- diamond cubic Si (Fd-3m), vacancy of Si next to a vacancy of Si, charge -1, spin 1/2, about Cs symmetry, nucleus: Si with 3 Si at 2.34 to 2.35 Å, with the most spin: r2SCAN on HSE06 geometries (remark: the ground state is unsure; may not be the lowest state of this charge; may be spin-contaminated; not the lowest state that a search found) net spin on the atom (in its Voronoi cell) 0.386 electrons
- 4H-SiC (P63mc), interstitial Fe (Fe_i), 4H polytype, charge -1, spin 1/2, about C1 symmetry, nucleus: Si with 4 C at 1.88 to 2.00 Å and 1 Fe at 2.22 Å, 2.22 Å from the atom with the most spin: HSE06 net spin on the atom (in its Voronoi cell) -0.006 electrons, net s spin on the atom (in its PAW sphere) -0.001 electrons, net p spin on the atom (in its PAW sphere) 0.004 electrons, net d spin on the atom (in its PAW sphere) -0.003 electrons